optB88-vdW//rev-vdW-DF2 predicts that MoO(OH)Cl2* + H* → MoOCl2* + H2O* on Mo(321) (remark: the same calculation in rev-vdW-DF2 missed its lab check; only an estimate, as no saddle converged; further bonds break past the saddle) has an activation energy relative to the separately adsorbed reactants of 1.95 eV.

RPBE//rev-vdW-DF2 gives the Langmuir–Hinshelwood step cyclo[C(C(C)(CH2))CHCHC(CH2)CHCH](a) + O(a) → cyclo[C(C(C)(CH))CHCHC(CH2)CHCH](a) + OH(a) over Ru(0001) an activation energy relative to the separately adsorbed reactants of 1.75 eV.